| Compound | System | Theory | Minimum C-Cu distance [angstrom] | Bader charge of the C solute [e] | Expansion normal to the boundary relative to the clean boundary [angstrom] |
|---|---|---|---|---|---|
| carbon impurity at the Σ5 (210)[001] symmetric tilt boundary in fcc copper | interstitial, 7.0 solute atoms per nm² | r²SCAN | 2.03 | -1.00 | 0.21 |